Computed values

clean TiN(100), MoCl5 adsorbed on a full inhibitor layer of p-toluidine (bound by toluidine → C7H8N* + ½ H2; 5.6 per nm²), less one molecule per cell,, 1.78 nm² slab cell, gas phase at 10 Pa by transition-state theory on r2SCAN+rVV10 (remark: not checked against measurements; each molecule is taken to wait as the bound ion; the adsorbed precursor is ionized, so this holds only at about one per cell; with estimated vibrations) -> log10 of the equilibrium fractional coverage of the molecular (non-dissociated) precursor state at 400 °C, ignoring its reactions -2.8
Mo (110), bare, reaction Ru(acac)2(CO)2 → C12H13O6Ru* + H* (by C-H scission; Ru(acac)2(CO)2 = bis(acetylacetonato)dicarbonylruthenium), 1.54 nm² slab cell, gas phase at 10 Pa by transition-state theory on optB88-vdW//r2SCAN+rVV10 (remark: r2SCAN+rVV10 missed its lab check on sticking probabilities; a lower path may exist; the adsorbed molecule has a nearly broken bond; with estimated vibrations) -> lg(r_net / s⁻¹) per site, competing pathways excluded, T = 150 °C 4.1, lg(r_net / s⁻¹) per site, competing pathways excluded, T = 250 °C 4.1, lg(r_net / s⁻¹) per site, competing pathways excluded, T = 350 °C 4.0, lg(r_net / s⁻¹) per site, competing pathways excluded, T = 450 °C 4.0
amorphous SiO2 with 4.1 OH/nm², reaction O-H* + Cu(dmap)2 → O-Cu(dmap)* + Hdmap (Cu(dmap)2 = bis(1-dimethylamino-2-propoxo)copper), 1.45 nm² slab cell, gas phase at 10 Pa by transition-state theory on ωB97M-V//r2SCAN+rVV10 (remark: r2SCAN+rVV10 missed its lab check on sticking probabilities; no saddle was found; one patch of a glass that a learned potential made; the slab has a lower form) -> lg(r_net / s⁻¹) per site, competing pathways excluded, T = 150 °C 3.4, lg(r_net / s⁻¹) per site, competing pathways excluded, T = 250 °C 4.1, lg(r_net / s⁻¹) per site, competing pathways excluded, T = 350 °C 4.1, lg(r_net / s⁻¹) per site, competing pathways excluded, T = 450 °C 4.1
Ru (0001), bare, reaction [CH2O3S]H* + RuO4 → [CH2O3S]ORuO2(OH)* at a full inhibitor layer of methanesulfonic acid (bound by MeSO3H → CH3SO3* + ½ H2; 5.7 per nm²), 1.57 nm² slab cell, gas phase at 10 Pa by transition-state theory on rev-vdW-DF2//r2SCAN+rVV10 (remark: not checked against measurements; each molecule is taken to wait as the bound ion; with estimated vibrations) -> log10(k_rev/s⁻¹) at 250 °C -2.0
β-Si3N4(0001) with 6.0 OH and 6.0 NH per nm², carrying the product of O-H* + Ru(dmpd)2 → O-Ru(dmpd)* + Hdmpd, reaction Ru(dmpd)* + H2 → RuH* + Hdmpd, 1.50 nm² of surface per supercell by optB88-vdW//r2SCAN+rVV10 (remark: not checked against measurements; the precursor's own reaction is doubtful; the slab has a lower form) -> energy change of reaction from isolated reactants to adsorbed products -0.08 eV, reaction energy from the separated reactants to the separated products 2.92 eV, annealed-surface reaction energy, separated reactants to separated products 2.50 eV, E_des of the gaseous product 3.00 eV
amorphous HfO2 with 6.7 OH/nm², reaction Hf(NO3)4 → Hf(NO3)3* + NO3* at a full inhibitor layer of butanethiol (bound by BuSH + OH* → C4H9S* + H2O; 3.3 per nm²), less one molecule per cell,, 1.19 nm² of surface per supercell by optB88-vdW//r2SCAN+rVV10 (remark: not checked against measurements; in the adsorbed product the ligand only bridges to the surface; one patch of a glass that a learned potential made) -> energy change of reaction from isolated reactants to adsorbed products -1.41 eV
hydroxylated (0001) face of hexagonal La2O3 at an areal OH density of 10.0 nm⁻², reaction O-H* + MoCl5 → O-MoCl4* + HCl at a full inhibitor layer of butanethiol (bound by BuSH + OH* → C4H9S* + H2O; 5.8 per nm²), less one molecule per cell,, 1.20 nm² of surface per supercell by HSE06-D3(BJ)//r2SCAN+rVV10 (remark: not checked against measurements; the slab has a lower form; the surface has many forms, and lower ones may exist) -> reaction energy from the separated reactants to the separated products -0.97 eV
amorphous RuO2 film on Ru(0001) bearing 3.8 OH/nm² (model of the native oxide on Ru), reaction HfCp(OMe)3 → Hf(OMe)3* + C5H5* (HfCp(OMe)3 = (cyclopentadienyl)trimethoxohafnium), 1.57 nm² slab cell, gas phase at 10 Pa by transition-state theory on optB88-vdW//r2SCAN+rVV10 (remark: r2SCAN+rVV10 missed its lab check on sticking probabilities; a lower path may exist; includes a change of the surface's moments; includes a rearrangement of the surface; its electronic state is in doubt; one patch of a glass that a learned potential made; the product can fall back, so it assumes a further step that takes 1 s; with estimated vibrations) -> lg(r_net / s⁻¹) per site, competing pathways excluded, T = 150 °C -5.9, lg(r_net / s⁻¹) per site, competing pathways excluded, T = 250 °C -2.4, lg(r_net / s⁻¹) per site, competing pathways excluded, T = 350 °C -1.4, lg(r_net / s⁻¹) per site, competing pathways excluded, T = 450 °C -3.7
Si0.5Ge0.5(100), with OH on each dimer's Si and H on its Ge, on alternate sides of the row, reaction O-[C3H9Si]* + Ru(EtCp)2 → O-Ru(EtCp)* + [C3H9Si]EtCp (Ru(EtCp)2 = bis(ethylcyclopentadienyl)ruthenium) at a full inhibitor layer of (dimethylamino)trimethylsilane (bound by SiMe3(NMe2) + H* → SiC3H9* + C2H7N; 3.3 per nm²), less one molecule per cell,, 1.22 nm² cell, gas at 10 Pa by transition-state theory on HSE06-D3(BJ)//r2SCAN+rVV10 (remark: not checked against measurements; from a constrained structure, not a true saddle; one random arrangement of the alloy; the final products' energy is unknown; with estimated vibrations) -> lg(r_net / s⁻¹) per site, competing pathways excluded, T = 150 °C -56.8, lg(r_net / s⁻¹) per site, competing pathways excluded, T = 250 °C -46.3, lg(r_net / s⁻¹) per site, competing pathways excluded, T = 350 °C -39.2
Cu (110), bare, reaction Ru(EtCp)2 → C14H17Ru* + H* (by C-H scission; Ru(EtCp)2 = bis(ethylcyclopentadienyl)ruthenium), 1.08 nm² of surface per supercell by rev-vdW-DF2//r2SCAN+rVV10 (remark: r2SCAN+rVV10 missed its lab check on barriers; crowded by its periodic images) -> activation energy E_a referenced to the adsorbed state 0.99 eV
amorphous Si2N2O slab bearing NH2 (1.7 nm⁻²), OH (3.4 nm⁻²) and NH (3.4 nm⁻²), reaction O-H* + Hf(MeCp)2Me(OMe) → O-Hf(MeCp)2(OMe)* + CH4 (Hf(MeCp)2Me(OMe) = methoxo(methyl)bis(methylcyclopentadienyl)hafnium), 1.18 nm² of surface per supercell by r2SCAN+rVV10 (remark: its edge-sharing tetrahedra may be unusually reactive; one patch of a glass that a learned potential made; the slab has a lower form) -> length of the new Hf-O bond in the product 2.02 Å
bare Cu(111) versus hydroxylated monoclinic ZrO2(-111), with 4.5 bridging OH per nm², initial uptake of (cyclopentadienyl)trimethoxohafnium with no inhibitor, precursor at 10 Pa by transition-state theory on r2SCAN+rVV10 (no better than guessing on published processes) (remark: this method missed its lab check on sticking probabilities; first steps on ideal surfaces, not a film's selectivity; this approach missed its lab check on selectivity; uptake on ZrO2 may be too high) -> decadic logarithm of the uptake rate ratio r(Cu(111))/r(ZrO2) at 150 °C -1.2
W(110) with a (2×1) overlayer of 0.5 ML O in threefold hollow sites, reaction [C2H6N]* + Ru(EtCp)2 → EtCp* + [C2H6N]Ru(EtCp) (Ru(EtCp)2 = bis(ethylcyclopentadienyl)ruthenium) at a full inhibitor layer of (dimethylamino)trimethylsilane (bound by SiMe3(NMe2) → SiC3H9* + C2H6N*; 1.2 per nm²), 1.70 nm² slab cell, gas phase at 10 Pa by transition-state theory on r2SCAN+rVV10 (remark: not checked against measurements; an inhibitor lifts off the surface, over an unknown barrier; from a constrained structure, not a true saddle; with estimated vibrations) -> log10(ν / s⁻¹) of the reaction out of the adsorbed state at 250 °C 13.5, log10 of the first-order rate constant for reaction of the adsorbed species, in s⁻¹, at 250 °C -24.5
a-TiO2 surface (4.1 OH·nm⁻²) after conversion of Mo(C6H6)2 to Mo(C6H6)* with C6H6 evolution, reaction Mo(C6H6)* + H2 → Mo(H2)* + C6H6 (with the co-reactant's H-H bond parted), 1.46 nm² of surface per supercell by rev-vdW-DF2//r2SCAN+rVV10 (remark: not checked against measurements; a lower path may exist; a spin crossing wasn't calculated; one patch of a glass that a learned potential made; the precursor's own reaction is doubtful) -> activation energy E_a referenced to the adsorbed state 1.17 eV, transition-state energy relative to the separated reactants 0.56 eV
bare Mo(110) versus amorphous Al2O3 with 7.2 OH per nm², initial uptake of GaCl3 with no inhibitor, precursor at 10 Pa by transition-state theory on optB88-vdW//r2SCAN+rVV10 (no better than guessing on published processes) (remark: r2SCAN+rVV10 missed its lab check on sticking probabilities; first steps on ideal surfaces, not a film's selectivity; one patch of a glass that a learned potential made; the slab has a lower form; this approach missed its lab check on selectivity; uptake on Al2O3 may be too high; uptake on Mo(110) may be too high) -> decadic logarithm of the uptake rate ratio r(Mo(110))/r(Al2O3) at 350 °C 0.1
bare W-terminated WC(0001), reaction HfCl4 → HfCl3* + Cl* at a full inhibitor layer of (dimethylamino)trimethylsilane (bound by SiMe3(NMe2) → SiC4H12N* + CH3*; 1.1 per nm²), 0.88 nm² slab cell, gas phase at 10 Pa by transition-state theory on optB88-vdW//r2SCAN+rVV10 (remark: not checked against measurements; the product can fall back, so it assumes a further step that takes 1 s; with estimated vibrations) -> lg(r_net / s⁻¹) per site, competing pathways excluded, T = 150 °C -1.4, lg(r_net / s⁻¹) per site, competing pathways excluded, T = 250 °C -1.2, lg(r_net / s⁻¹) per site, competing pathways excluded, T = 350 °C -1.1
wurtzite CoO(0001) with 5.7 bridging OH per nm² (a model of cobalt's native oxide), reaction C6H11* + H2O → C6H12O + H* at a full inhibitor layer of 3-hexyne (bound by hexyne + H* → C6H11*; 2.8 per nm²), 1.40 nm² cell by r2SCAN+rVV10 (remark: this method missed its lab check on layers' densities and losses; a higher saddle may lie on the way; a lower path may exist) -> transition-state energy relative to the separated reactants 1.23 eV
H-passivated 4H-SiC(0001) with one H atom per top-layer Si, (1-ethyl-1,4-cyclohexadiene)(ethylbenzene)ruthenium adsorbed, 0.98 nm² of surface per supercell by transition-state theory on HSE06-D3(BJ)//r2SCAN+rVV10 (remark: not checked against measurements; crowded by its periodic images; on the hexagonally stacked one of this polytype's two terraces) -> Arrhenius E_a for molecular desorption at 250 °C 0.83 eV, common logarithm of k_des in s⁻¹ for the molecularly adsorbed species leaving intact at 150 °C 7.9, common logarithm of k_des in s⁻¹ for the molecularly adsorbed species leaving intact at 250 °C 9.8, common logarithm of k_des in s⁻¹ for the molecularly adsorbed species leaving intact at 350 °C 11.1, common logarithm of k_des in s⁻¹ for the molecularly adsorbed species leaving intact at 450 °C 12.0
H-passivated Ge(100)-2×1 with each dimer atom bonded to one H, bis(ethylcyclopentadienyl)ruthenium adsorbed, 1.28 nm² of surface per supercell by transition-state theory on rev-vdW-DF2//r2SCAN+rVV10 (remark: not checked against measurements) -> Arrhenius E_a for molecular desorption at 250 °C 0.51 eV, common logarithm of k_des in s⁻¹ for the molecularly adsorbed species leaving intact at 150 °C 11.2, common logarithm of k_des in s⁻¹ for the molecularly adsorbed species leaving intact at 250 °C 12.4
Cu2O(100) with 5.6 bridging OH per nm² (a model of copper's native oxide), reaction O-H* + HfCl4 → O-HfCl3* + HCl at a full inhibitor layer of acetylacetone (enol) (bound by Hacac + OH* → C5H7O2* + H2O; 2.8 per nm²), less one molecule per cell,, 1.43 nm² cell by optB88-vdW//r2SCAN+rVV10 (remark: not checked against measurements; the inhibitors move aside, over an unknown barrier) -> transition-state energy relative to the separated reactants -0.73 eV, activation energy E_a referenced to the adsorbed state 1.12 eV, shift of the transition-state energy by the inhibitor, inhibited less uninhibited surface, each at its best site -0.05 eV, energy change of reaction from isolated reactants to adsorbed products -0.97 eV, reaction energy from the separated reactants to the separated products -0.81 eV
Si(100)-(2×1), with one Cl on each dimer atom, reaction MoOCl4 → MoOCl4 (which only trades Cl with the surface, and is left with no bond to it), 1.18 nm² cell, gas at 10 Pa by transition-state theory on HSE06-D3(BJ)//r2SCAN+rVV10 (remark: r2SCAN+rVV10 missed its lab check on sticking probabilities; a product has no bond to the surface, and might desorb; the saddle covers only part of the step) -> log10(k_rev/s⁻¹) at 250 °C 2.8
amorphous InGaZnO4 with 6.9 OH per nm², reaction Ru(tmm)(CO)3 → Ru(tmm)(CO)2* + CO (Ru(tmm)(CO)3 = tricarbonyl(trimethylenemethane)ruthenium) at a full inhibitor layer of aniline (bound by aniline + OH* → C6H6N* + H2O; 4.3 per nm²), less one molecule per cell,, 1.16 nm² cell by rev-vdW-DF2//r2SCAN+rVV10 (remark: not checked against measurements; a higher saddle may lie on the way; one patch of a glass that a learned potential made; the slab has a lower form) -> transition-state energy relative to the separated reactants 2.49 eV, activation energy E_a referenced to the adsorbed state 3.06 eV, shift of the transition-state energy by the inhibitor, inhibited less uninhibited surface, each at its best site 1.57 eV
OH-terminated a-MoO3 (4.1 OH/nm²) as a model for molybdenum native oxide, reaction Ru(PhEt)(Et-chd) → C16H21Ru* + H* (by C-H scission; Ru(PhEt)(Et-chd) = (1-ethyl-1,4-cyclohexadiene)(ethylbenzene)ruthenium), 1.46 nm² of surface per supercell by rev-vdW-DF2//r2SCAN+rVV10 (remark: not checked against measurements; one patch of a glass that a learned potential made) -> energy change of reaction from isolated reactants to adsorbed products -1.17 eV
bare Pt(111), HfCl4 adsorbed on a full inhibitor layer of trimethoxy(propyl)silane (bound by Si(nPr)(OMe)3 → SiC6H15O3* + ½ H2; 1.8 per nm²), 1.67 nm² cell, gas at 10 Pa by transition-state theory on rev-vdW-DF2//r2SCAN+rVV10 (remark: not checked against measurements; with estimated vibrations) -> log10 of the equilibrium fractional coverage of the molecular (non-dissociated) precursor state at 250 °C, ignoring its reactions -2.8